crystal & symmetry & case & theory & remark & specific surface energy [J/m2] & experiment \\
\hline
LiAuCuIn(110) slab & F-43m, No. 216 & 4.4 Å thick film & PET-OMAD-S (machine-learned potential) & - & 0.82 & - \\
RuCuAl & F-43m & (110) surface, 9.9 Å film & GGA-PBEsol & - & 0.10 & - \\
TiGeSi(001) slab & C2/c, No. 15 & 10.8 Å thick film & vdW-DF2 & doubtful: it includes the strain energy of another functional's geometry & 1.14 & - \\
1T-rhodium ditelluride(11-20) slab & P-3m1, No. 164 & 9.8 Å thick film & PET-OMat-S (machine-learned potential) & - & 0.72 & - \\
AgLiS(100) slab & Cmcm, No. 63 & 6.8 Å thick film & GGA-PBE & - & 0.40 & - \\
GaAlO3(11-20) slab & R3c, No. 161 & 7.3 Å thick film & RPBE & doubtful: it includes the strain energy of another functional's geometry & 1.46 & - \\
WMo3N2 & Imm2 & (010) surface, 8.5 Å film & GGA-PBE & - & 2.00 & - \\
MgZn3O4(010) slab & Amm2, No. 38 & 7.8 Å thick film & CHGNet 0.3.0 (machine-learned potential) & doubtful: the cell's symmetry or starting geometry may have kept it from a lower structure & 2.10 & - \\
PbGe(110) slab & F-43m, No. 216 & 6.8 Å thick film & r²SCAN & doubtful: it includes the strain energy of another functional's geometry & 0.59 & - \\
FePtNi2(110) slab & Imma, No. 74 & 6.3 Å thick film & BLYP & doubtful: it includes the strain energy of another functional's geometry & 1.35 & - \\
SnPtS4(110) slab & Imma, No. 74 & 7.6 Å thick film & GGA-PBE & doubtful: it includes the strain energy of another functional's geometry & 0.55 & - \\
fcc nickel(001) slab & - & 15.8 Å thick film & LDA & doubtful: it includes the strain energy of another functional's geometry & 3.07 & Ni (fcc, Fm-3m): mean surface energy 2.27 J/m² (value for 0 K) \\
CsCl-type YCu(110) slab & - & 9.7 Å thick film & PET-OMat-S (machine-learned potential) & - & 0.87 & - \\
manganese bismuth(11-20) slab & P6_3/mmc, No. 194 & 8.6 Å thick film & MACE-MPA-0 (machine-learned potential) & - & 0.81 & - \\
zinc-blende aluminum antimonide(110) slab & - & 13.2 Å thick film & GGA-PBE & - & 0.55 & - \\
wurtzite CdO & P63mc & (11-20) surface, 7.3 Å film & r²SCAN+D3(BJ) & doubtful: it includes the strain energy of another functional's geometry & 1.09 & CdO (Fm-3m): mean surface energy 0.5 J/m² (rough surface enthalpy from heat of dissolution of powder, heat of solution calorimetry) \\
silicon dioxide(110) slab & I-4, No. 82 & 12.5 Å thick film & SevenNet-0 (machine-learned potential) & - & 1.57 & SiO2 (amorphous, fused silica): mean surface energy 0.3 J/m² (approximate, solid-vapour) \\
CsCl-type thallium(I) iodide(110) slab & - & 14.9 Å thick film & r²SCAN & - & 0.14 & - \\
hcp metallic lead(0001) slab & - & 8.7 Å thick film & optB88-vdW & - & 0.50 & Pb (Fm-3m): mean surface energy 0.56 J/m² (generally measured just below melting point) \\
Hf4N3 & I4/mmm & (100) surface, 4.5 Å film & GGA-PBEsol & doubtful: it includes the strain energy of another functional's geometry & 1.93 & - \\
IrCoNiSi6(100) slab & I4mm, No. 107 & 5.7 Å thick film & GGA-PBEsol & - & 1.68 & - \\
C54 titanium disilicide(001) slab & - & 6.4 Å thick film & r²SCAN & doubtful: it includes the strain energy of another functional's geometry & 2.05 & - \\
c-boron nitride(110) slab & - & 3.8 Å thick film & MACE-MPA-0 (machine-learned potential) & - & 2.44 & - \\
InGaSbAs(11-20) slab & R3m, No. 160 & 6.5 Å thick film & PBE+D3(BJ) & doubtful: it includes the strain energy of another functional's geometry & 0.68 & - \\
PtCuSn2(11-20) slab & P-3m1, No. 164 & 6.2 Å thick film & MACE-MPA-0 (machine-learned potential) & - & 0.79 & - \\
CrTiHfN3 & I4mm & (110) surface, 4.3 Å film & MACE-MPA-0 (machine-learned potential) & - & 1.28 & - \\
delta-tungsten mononitride(11-20) slab & - & 8.6 Å thick film & GGA-PBE & - & 1.67 & - \\
oP10-iron tetraboride(010) slab & - & 5.3 Å thick film & GGA-PBE & doubtful: it includes the strain energy of another functional's geometry & 3.66 & - \\
ScCu2InO4(010) slab & C2/m, No. 12 & 8.1 Å thick film & MACE-MPA-0 (machine-learned potential) & - & 0.95 & - \\
In2Ga2AlP5(010) slab & Imm2, No. 44 & 6.0 Å thick film & PET-OMat-S (machine-learned potential) & - & 0.73 & - \\
IrCoGeSi(100) slab & P2_1, No. 4 & 9.3 Å thick film & r²SCAN & doubtful: it includes the strain energy of another functional's geometry & 1.67 & - \\
WMo2(110) slab & I4/mmm, No. 139 & 4.4 Å thick film & EAM (force field) & - & 2.31 & - \\